| formula | symmetry | theory | remark | intrinsic a-axis thermopower at 300 K [μV/K] | intrinsic a-axis thermopower at 600 K [μV/K] | intrinsic a-axis thermopower at 900 K [μV/K] | intrinsic Seebeck coefficient along the c axis at 300 K [μV/K] | intrinsic Seebeck coefficient along the c axis at 600 K [μV/K] | intrinsic Seebeck coefficient along the c axis at 900 K [μV/K] |
|---|---|---|---|---|---|---|---|---|---|
| BaCuP | P63/mmc | r²SCAN with spin–orbit coupling | The undoped crystal's own electrons and holes change the coefficient by 10 μV/K or more up to 10²⁰ per cm³ at 300 K, up to 10²¹ at 600 K and up to 10²¹ at 900 K, and the second set's often at heavier doping and lower temperature too. Those values, of which some even have their sign reversed, hang on the overlap, and on giving electrons and holes the same relaxation time. r2SCAN can close a real gap. HSE06 gives these bands no gap | 6 | 12 | 18 | -37 | -68 | -90 |